Calculated properties

Task: estimate the transition-state theory on HSE06-D3(BJ)//r2SCAN+rVV10 result for the reaction Hf(NO3)4 → Hf(NO3)3* + NO3* at a full inhibitor layer of aniline (bound by aniline + OH* → C6H6N* + H2O; 4.2 per nm²), less one molecule per cell, on amorphous HfO2 with 6.7 OH/nm² (1.19 nm² slab cell, gas phase at 10 Pa) (remark: not checked against measurements; from a constrained structure, not a true saddle; one patch of a glass that a learned potential made; with estimated vibrations).
Answer: base-10 logarithm of the unimolecular rate constant from the adsorbed state in s⁻¹ at 250 °C 3.1

Task: estimate the transition-state theory on rev-vdW-DF2//r2SCAN+rVV10 result for the reaction [C8H18O3P]* + Ru(tmm)(CO)3 → [C8H18O3P]Ru(tmm)(CO)2* + CO (Ru(tmm)(CO)3 = tricarbonyl(trimethylenemethane)ruthenium) at a full inhibitor layer of octylphosphonic acid (bound by OctPO3H2 → PC8H18O3* + ½ H2; 5.0 per nm²), less one molecule per cell, on pristine (100) surface of TiN (1.78 nm² slab cell, gas phase at 10 Pa) (remark: not checked against measurements; from a constrained structure, not a true saddle; its electronic state is in doubt; with estimated vibrations).
Answer: base-10 logarithm of the unimolecular rate constant from the adsorbed state in s⁻¹ at 250 °C -27.3

Task: estimate the transition-state theory on optB88-vdW//r2SCAN+rVV10 result for the reaction Ru(tmm)(CO)3 → Ru(tmm)(CO)2* + CO* (Ru(tmm)(CO)3 = tricarbonyl(trimethylenemethane)ruthenium) at a full inhibitor layer of methanesulfonic acid (bound by MeSO3H → CH3SO3* + ½ H2; 5.4 per nm²) on clean Cu(111) surface (1.48 nm² slab cell, gas phase at 10 Pa) (remark: not checked against measurements; a higher saddle may lie on the way; a surface atom is drawn up, over an unknown barrier; an unconfirmed saddle; the inhibitors move aside, over an unknown barrier; the reference layer relaxed to a lower form; with estimated vibrations).
Answer: base-10 logarithm of the unimolecular rate constant from the adsorbed state in s⁻¹ at 250 °C -3.3

Q: What does transition-state theory on HSE06-D3(BJ)//r2SCAN+rVV10 give for the reaction O-[C3H9Si]* + Mn(iPr-amd)2 → O-Mn(iPr-amd)* + [C3H9Si]iPr-amd (Mn(iPr-amd)2 = bis(N,N'-diisopropylacetamidinato)manganese) at a full inhibitor layer of (dimethylamino)trimethylsilane (bound by SiMe3(NMe2) + H* → SiC3H9* + C2H7N; 2.8 per nm²), less one molecule per cell, on amorphous SiO2 with 4.1 OH per nm² (1.45 nm² cell, gas at 10 Pa) (remark: not checked against measurements; a higher saddle may lie on the way; an unconfirmed saddle; crowded by its periodic images; one patch of a glass that a learned potential made; the slab has a lower form; with estimated vibrations)?
A: The base-10 logarithm of the unimolecular rate constant from the adsorbed state in s⁻¹ at 250 °C is -20.1.